Ti$_{2}$Li (I4/mmm), on the lattice of Ti2Ag | PET-OMAD-S (machine-learned potential) (remark: without LO-TO splitting) | highest optical phonon frequency at Γ 380 cm⁻¹